First-principles data

Formula & Case & Method & Remark & Result \\
\hline
gaseous nPr⁻ & singlet, anion of: propyl radical & ωB97X-D3(BJ) & the ion is at best metastable & least positive Hirshfeld (stockholder) charge carried by any one CH₂ group -0.67 e; most positive Hirshfeld charge on a single CH₂ group -0.17 e; Hirshfeld partial charge on the CH₃ unit -0.16 e \\
gaseous 1-C4H8 & name: 1-butene & ωB97X-D3(BJ) & - & least positive Hirshfeld (stockholder) charge carried by any one CH₂ group -0.02 e; most positive Hirshfeld charge on a single CH₂ group 0.02 e; Hirshfeld partial charge on the CH unit -0.02 e; Hirshfeld partial charge on the CH₃ unit 0.02 e \\
gaseous nPr & name: propyl radical & ωB97X-D3(BJ) & - & least positive Hirshfeld (stockholder) charge carried by any one CH₂ group -0.01 e; most positive Hirshfeld charge on a single CH₂ group 0.00 e; Hirshfeld partial charge on the CH₃ unit 0.01 e; lowest Hirshfeld group spin population ρs(CH₂) 0.14; highest Hirshfeld spin population among the CH₂ groups 0.85; Hirshfeld Nα − Nβ for the CH₃ group 0.02 \\